DFT results

iridium (Ir) (Fm3̄m), free-standing (100) nanofilm (thickness 0.77 nm), 4 monolayers, 300 K, transport along [011] by RPBE on rescaled r2SCAN geometries (remark: not checked against measurements) => ballistic conductance per unit width at E − E_F = -0.2 eV 19.8 G₀/nm, ballistic conductance per unit width at E − E_F = -0.1 eV 22.0 G₀/nm, ballistic conductance per unit width at E − E_F = +0.1 eV 20.4 G₀/nm, ballistic conductance per unit width at E − E_F = +0.2 eV 17.2 G₀/nm
metallic rhodium (Rh) (Fm3̄m), free-standing (110) nanofilm (thickness 0.67 nm), 5 atomic layers thick, top surface covered by an ordered nitrogen overlayer at 9.8 atoms nm⁻², T = 300 K, current ∥ [001] by RPBE on rescaled r2SCAN geometries (remark: not checked against measurements; functionals differ widely on its moments) => ballistic conductance normalised to width 10.7 G₀/nm, Sharvin conductance per unit cross section G_Sh/A 1.22 ×10¹⁵ S/m², ballistic conductance per unit area normalised by its bulk value 0.522, CRTA conductivity divided by the bulk value at identical τ 0.222, fraction of the adsorbate-free film's ballistic conductance along the same lattice direction 0.783